Simulation summary

Formula  Symmetry  Method  Result
Pu4C2Br5  C2/m  r2SCAN+rVV10  (ρλ)_max (worst transport axis) 395 ×10⁻¹⁶ Ω m²; spin polarization of the current 100 %
FePt5Cu4  P4/mmm  DFT-r2SCAN  (ρλ)_max (worst transport axis) 58.2 ×10⁻¹⁶ Ω m²
ordered CaPd2Ge0.5Si0.5  P-3m1  DFT-r2SCAN  (ρλ)_max (worst transport axis) 24.4 ×10⁻¹⁶ Ω m²
Rb2K2Hg2O  C2/m  DFT-r2SCAN  (ρλ)_max (worst transport axis) 231 ×10⁻¹⁶ Ω m²
PdPt2Sn4  R-3m  DFT-r2SCAN  (ρλ)_max (worst transport axis) 26.0 ×10⁻¹⁶ Ω m²
Ni5Ga3  Pbam  DFT-r2SCAN  (ρλ)_max (worst transport axis) 16.1 ×10⁻¹⁶ Ω m²
CaZrAs2  R3m  DFT-r2SCAN  (ρλ)_max (worst transport axis) 61.0 ×10⁻¹⁶ Ω m²
MoMnInC  P-3m1  DFT-r2SCAN  (ρλ)_max (worst transport axis) 81.4 ×10⁻¹⁶ Ω m²; spin polarization of the current -1 %
SrCa2Sn4  C2/c  DFT-r2SCAN  (ρλ)_max (worst transport axis) 138 ×10⁻¹⁶ Ω m²
SrZnIn3  I4mm  DFT-r2SCAN  (ρλ)_max (worst transport axis) 50.3 ×10⁻¹⁶ Ω m²
HfTaGa  Ima2  DFT-r2SCAN  (ρλ)_max (worst transport axis) 34.7 ×10⁻¹⁶ Ω m²
Sr3Zn3Si2  Cmcm  DFT-r2SCAN  (ρλ)_max (worst transport axis) 59.7 ×10⁻¹⁶ Ω m²
La3Mg3Ir2Pd  P-62m  DFT-r2SCAN  (ρλ)_max (worst transport axis) 34.7 ×10⁻¹⁶ Ω m²
HgCd4O5  C2/m  DFT-r2SCAN  (ρλ)_max (worst transport axis) 292 ×10⁻¹⁶ Ω m²
Ag2ZnAl3  P4/mmm  DFT-r2SCAN  (ρλ)_max (worst transport axis) 10.6 ×10⁻¹⁶ Ω m²
TaW2  C2/m  DFT-r2SCAN  (ρλ)_max (worst transport axis) 13.4 ×10⁻¹⁶ Ω m²